hexagonal WZnN<sub>2</sub> (P6<sub>3</sub>mc) | DFT (r2SCAN) | volume per atom 10.5 A^3/atom
monoclinic V<sub>2</sub>NbO<sub>6</sub> (Pc) | r2SCAN+U | volume per atom 10.7 A^3/atom
tetragonal Al<sub>4</sub>Pd<sub>2</sub>Ni<sub>13</sub>Ta (P4/mmm) | DFT (r2SCAN) | volume per atom 11.7 A^3/atom
triclinic IrTi<sub>8</sub>Al<sub>15</sub>O<sub>40</sub> (P1) | hybrid DFT (HSE06) | volume per atom 10.2 A^3/atom